Compound & Space group & System & Theory & Remark & Surface energy [J/m2] & measured \\
\hline
stishovite (SiO$_2$) & - & (110) surface plane, 6.0 Å thin film & non-SCC DFTB (tight binding) & - & 0.62 & SiO2 (amorphous): mean surface energy 0.259 J/m² (296 K, surface enthalpy, dried precipitated silica gel, heat of solution calorimetry) \\
HfGe$_2$ & Cmcm & (001) surface plane, 3.8 Å thin film & PBEsol & - & 1.46 & - \\
Li2CuGe & F-43m & (110) surface, 4.2 Å film & PBE & - & 0.71 & - \\
TiWSi$_4$ & F222 & (110) surface plane, 8.1 Å thin film & PBEsol & - & 2.64 & - \\
B2 NiMn & Pm-3m & (110) surface, 6.2 Å film & PBEsol & doubtful: it includes the strain energy of another functional's geometry & 2.06 & - \\
CSi$_7$ & P3m1 & (11$\bar{2}$0) surface plane, 3.6 Å thin film & WC & - & 0.86 & - \\
NiFe & P$\bar{6}$m2 & (11$\bar{2}$0) surface plane, 4.9 Å thin film & PET-OMat-S (machine-learned potential) & - & 2.39 & - \\
chalcopyrite CuAlS2 & I-42d & (110) surface, 3.8 Å film & PBEsol & doubtful: it includes the strain energy of another functional's geometry & 0.50 & - \\